Simulation summary

1. B2 MgHg: r2SCAN+rVV10, from the optical spectrum Drude plasma frequency 9.78 eV
2. Lu2NiPd [Fm-3m, #225]: PBEsol with the coupling to phonons Sommerfeld constant γ 7.14 mJ/(mol K²)
3. BaZnOTe [R3m]: r2SCAN, static, by perturbation theory powder-averaged static SHG coefficient 12.30 pm/V, maximum static SHG coefficient for parallel polarizations 17.22 pm/V
4. LiBePdBr5 [Cm, #8]: r2SCAN+rVV10 magnetic moment 0.00 μB per atom
5. NaMnP [P4/nmm, #129]: r2SCAN+rVV10 theoretical density 3.27 g/cm^3, formation energy with respect to competing phases -145 meV per atom, cohesive energy of the solid 3.41 eV/atom; vs experiment: density = 3.13 g/cm³ (Cu2Sb type, measured density)
6. NaB2F7 [C2/c]: r2SCAN+rVV10 static εr 3.5
7. half-Heusler MnPtSn [F-43m, #216]: r2SCAN+rVV10 formation energy -0.54 eV/atom
8. beta-LuAlB4: r2SCAN+rVV10 theoretical density 6.98 g/cm^3, formation energy with respect to competing phases -38 meV per atom, cohesive energy of the solid 6.14 eV/atom, Fermi-level density of states 0.11 per eV per atom